Computed values

r²SCAN+rVV10 run on C8H5BrN2S (P-1, No. 2) finished: C–H nearest-neighbor distance = 1.08 Å, C–N nearest-neighbor distance = 1.31 Å, C–C nearest-neighbor distance = 1.37 Å, C–S nearest-neighbor distance = 1.71 Å, C–Br nearest-neighbor distance = 1.87 Å
r²SCAN run on PtAu2Zn (P4mm) finished: 400–700 nm absorption cross section per volume of a sphere in water in the small-particle limit = 25 μm²/μm³, 700–1350 nm absorption cross section per volume of a sphere in water in the small-particle limit = 3.1 μm²/μm³